DFT results

compound; case; theory; remark; result
gallium zinc oxide (amorphous, 5 Ga per 1 Zn); "O atom (bonded to 3 Ga; 2.57 Å from the defect) at an O vacancy holding one H (charge -1; as H on metal; the missing O was bonded to 2 Ga and 1 Zn; nearest metals Ga at 1.4 Å, Ga at 1.8 Å, Zn at 2.8 Å, Ga at 3.2 Å and Ga at 3.3 Å)"; HSE06 on r²SCAN geometries; "such values missed their lab check; a learned potential made the glass; metals trap two of the electrons"; C_Q (e²qQ/h) of ¹⁷O 6.62 MHz
RuCp2 adsorbed on bare C54-TiSi2(001); coverage 0.64 per nm², intact; r²SCAN+rVV10; "partly dissociated, with a bond stretched by over 18%; the thin slab distorts; the surface is metastable, as it has a lower form; a bond of the surface opens"; "closest bonding distance of adsorbate C to surface Si 1.97 Å; largest change in C-C bond length on adsorption 0.103 Å"